DFT results

crystal  space group  functional  result
Rb6Br2Cl3F  C2/m  r2SCAN+rVV10  zz component of the Br electric-field-gradient tensor in its principal axis system 1.19 ×10²¹ V/m²; EFG asymmetry (Br) 0.04; size of the Br NMR quadrupolar coupling CQ 8.88 MHz; maximum bromine nuclear quadrupole resonance (NQR) frequency 4.44 MHz; zz component of the F electric-field-gradient tensor in its principal axis system -0.55 ×10²¹ V/m²; EFG asymmetry (F) 0.94
Fr2LiAlAs2  Ibam  r2SCAN+rVV10  zz component of the Al electric-field-gradient tensor in its principal axis system -0.20 ×10²¹ V/m²; EFG asymmetry (Al) 0.85; size of the Al NMR quadrupolar coupling CQ 0.718 MHz; maximum aluminum nuclear quadrupole resonance (NQR) frequency 0.194 MHz; zz component of the As electric-field-gradient tensor in its principal axis system -5.86 ×10²¹ V/m²; EFG asymmetry (As) 0.19